First-principles data

formula & space group & case & theory & energy of formation [eV] \\
\hline
SnGe$_3$Si$_2$N$_8$ & Pm & neutral point defect V$_{Ge}$ (site 2 of 3), 28-atom host supercell, chemical potentials taken from the elemental phases & DFT (PBE) & 8.77 \\